{"formula": "indium iridium oxide InIrO4", "sg": "P2/c", "case": "at T = 300 K", "xc": "r2SCAN meta-GGA", "3rd-order/2nd-order force ratio in percent for thermal displacements with classical statistics": 15, "four-phonon share of heat-carrying phonon scattering in per cent": 4, "percentage contribution of tunneling to thermal conductivity": 2}
{"formula": "C2FeO6Zn", "sg": "P-1", "case": "at T = 600 K", "xc": "r2SCAN+U", "median mean free path (MFP) of heat-conducting phonons [nm]": 5.5, "median group velocity v_g of the heat carriers [km s⁻¹]": 3.2, "median phonon lifetime (heat-carrying modes) [ps]": 1.6}